Simulation summary

Calculations on cesium strontium vanadium oxide (Cs<sub>2</sub>SrV<sub>2</sub>O<sub>7</sub>) [C2/c, No. 15] with DFT-r2SCAN yield a conduction-band effective mass of 5.80 m₀. With r²SCAN+rVV10, we obtain for sodium lanthanum neodymium telluride (Na<sub>3</sub>LaNd<sub>2</sub>Te<sub>6</sub>) [C2/m, No. 12] a conduction-band effective mass of 0.47 m₀. With DFT-r2SCAN, we obtain for In2TeO6 [P42/mnm] a conduction-band effective mass of 0.23 m₀. Calculations on Na3Dy2AcTe6 [C2/m] with r²SCAN+rVV10 yield a conduction-band effective mass of 0.47 m₀. Calculations on InGeSe [R-3m, No. 166] with r²SCAN+rVV10 yield a conduction-band effective mass of 0.07 m₀. With DFT-r2SCAN, we obtain for Li5CuSe3 [C2/c] a conduction-band effective mass of 0.28 m₀. Calculations on francium silver sulfide (FrAgS) [Cmcm, No. 63] with r²SCAN+rVV10 yield a conduction-band effective mass of 0.38 m₀. Calculations on cesium rubidium sodium arsenide (Cs<sub>4</sub>RbNaAs<sub>2</sub>) [P-6m2, No. 187] with r²SCAN+rVV10 yield a conduction-band effective mass of 0.20 m₀.